Computed values

Compound, Space group, System, Functional, Shortest distance from P to the nearest P [Å], Shortest distance from P to the nearest Sc [Å], Shortest distance from P to the nearest Al [Å], Shortest distance from Sc to the nearest Sc [Å], Shortest distance from Sc to the nearest Al [Å], Shortest distance from Al to the nearest Al [Å]
Al3Sc, Pm-3m, "randomly placed P atoms on Al sites, 5.8 per 100 lattice sites, or 8% of the Al sites", GGA-PBEsol, 3.14, 2.63, 2.58, 3.57, 2.76, 2.78